First-principles data

1. Ag3TaS4 (P-43m): r²SCAN+rVV10 with HSE06 band edges p-type doping limit above the VBM 0.08 eV, n-type doping limit below the CBM 1.11 eV
2. LiNbO3-type MgSnO3: r²SCAN with HSE06 band edges p-type doping limit above the VBM 1.98 eV, n-type doping limit below the CBM -0.28 eV
3. CaY2ZrO6 (R3): r²SCAN with HSE06 band edges p-type doping limit above the VBM 2.23 eV, n-type doping limit below the CBM 1.32 eV
4. Li2CdSnS4 (Pmn2_1): r²SCAN with HSE06 band edges p-type doping limit above the VBM 0.99 eV, n-type doping limit below the CBM 0.57 eV
5. Rb2WO4 (C2/m): r²SCAN with HSE06 band edges p-type doping limit above the VBM 1.49 eV
6. Sr2Ge2Se5 (P2_1/c): r²SCAN+rVV10 with HSE06 band edges p-type doping limit above the VBM 0.33 eV, n-type doping limit below the CBM 0.30 eV
7. SnTe (Pnma): r²SCAN+rVV10 with HSE06 band edges p-type doping limit above the VBM -0.48 eV, n-type doping limit below the CBM -0.22 eV
8. Ca2AuSb (Fm-3m): r²SCAN+rVV10 with HSE06 band edges p-type doping limit above the VBM -0.50 eV, n-type doping limit below the CBM 0.01 eV
9. P4ON6 (Pnnm): r²SCAN with HSE06 band edges p-type doping limit above the VBM 1.81 eV, n-type doping limit below the CBM 2.60 eV
10. Li5AlO4 (Pbca): r²SCAN with HSE06 band edges (remark: only lower bounds) p-type doping limit above the VBM 1.53 eV, n-type doping limit below the CBM 0.59 eV
11. Na2AuSb (Cmcm): r²SCAN+rVV10 with HSE06 band edges p-type doping limit above the VBM -0.58 eV, n-type doping limit below the CBM -0.87 eV
12. La5O2NS4 (C2/m): r²SCAN with HSE06 band edges p-type doping limit above the VBM 1.54 eV, n-type doping limit below the CBM 0.13 eV